First-principles data

| Formula | Space group | Method | Theoretical bandgap [eV] |
|---|---|---|---|
| Tl4Cu3AgS4 | I-42m | hybrid DFT (HSE06) | 0.85 |